Calculated properties

Si: the Si(001) surface with 2 B, 1 P and 2 H added, and 2 Si removed, structure 25dca5 | PBEsol | net change in energy since the start -0.30 eV
4H-SiC with the addition of 1 C and 2 N (structure 274687) | r²SCAN | net change in energy since the start -0.66 eV
Al2O3: α-Al2O3 with 4 N added and 2 O removed, in charge state −2, structure a47340 | r²SCAN | net change in energy since the start -2.59 eV
HfO2: polar orthorhombic HfO2 with 1 N, 1 Zr and 3 H added, and 1 Hf and 1 O removed, in charge state +2, structure 52df18 | r²SCAN | net change in energy since the start -0.25 eV
SiO2: α-quartz with 1 N, 2 Na and 2 H added, and 1 O removed, in charge state +1, structure c52764 | PBEsol | net change in energy since the start -1.53 eV
BN: monolayer hexagonal BN with 1 B, 1 F and 1 O added, and 2 N removed, structure 790e25 | PBEsol | net change in energy since the start 0.00 eV
AlN: AlN with 1 C, 1 Sc and 3 H added, and 1 Al removed, structure b9e6d2 | PBEsol | net change in energy since the start -3.21 eV
C: diamond with 3 C removed, in charge state −1, structure 61c89c | r²SCAN | net change in energy since the start -1.50 eV